| Compound | System | Theory | Remark | E_TS − E_IS [eV] |
|---|---|---|---|---|
| oxygen vacancy (V_O) in the vicinity of the β-Ga2O3(-201)/amorphous SiO2 interface | 5.1 Å into the amorphous SiO2 from interface 1, total charge 0, reaction: Si-Si + H2O → Si-OH + H-Si | RPBE | one path at one site in one model; an end point may not be fully relaxed; not checked against measurements | 0.91 |